Compound, Case, Functional, Remark, Result
free-standing (111) slab of monoclinic (P21/c) Hf0.5Zr0.5O2 with 5 cation layers, "hafnium and zirconium occupying alternate planes, 6 H2O added to each face of the 49 Å² cell", one-shot HSE06 on r²SCAN+rVV10 orbitals and geometries, not checked against measurements; some molecules are loosely bound and turn easily; sensitive to the arrangement of H, "ionization energy shift with respect to the bare film (referenced to the bulk band edge, average of both faces) -1.16 eV"
"O-vacancy defect in an electrode/orthorhombic Hf0.5Zr0.5O2/electrode sandwich (both electrodes TiN(111), extra O: 5.6 atoms nm⁻²)", "6.3×10¹³ defects/cm² in orthorhombic Hf0.5Zr0.5O2, on sites bonded to 2 Hf and 1 Zr, 7.1 Å from the electrode's outermost atomic layer at interface 1", hybrid DFT (HSE06), one site in one model; another charge is nearly as low; includes a false magnetism of the electrode, "equilibrium defect charge state at the electrode's Fermi level 0.00 e; Bader charge transfer from defect to electrode, in electrons gained by the electrode -0.01; d_min(Hf–Zr) across the vacancy 3.21 Å"
"InGaZnO4 (amorphous, quench rate = 270 K/ps)", "Zn atom (bonded to 4 O; 2.57 Å from the defect) at interstitial H (charge +1; as a hydroxyl; nearest metals Zn at 2.4 Å, Zn at 2.5 Å, Zn at 2.6 Å, Ga at 2.6 Å and In at 2.6 Å)", DFT (r2SCAN), such values missed their lab check; a learned potential made the glass, ⁶⁷Zn quadrupole coupling constant (C_Q) -17.0 MHz; asymmetry parameter of the nuclear quadrupole interaction 0.71
"AlN(0001), with NH2 on three in four of the top Al atoms and NH3 on the rest", "trimethoxy(propyl)silane adsorbed, 1.00 nm² cell", transition-state theory on rev-vdW-DF2//r²SCAN+rVV10, not checked against measurements; the polar slab has an unscreened field, Arrhenius activation energy of molecular desorption at 250 °C 0.62 eV; log10 of the rate constant for non-dissociative desorption in s⁻¹ at 150 °C 10.8; log10 of the rate constant for non-dissociative desorption in s⁻¹ at 250 °C 12.2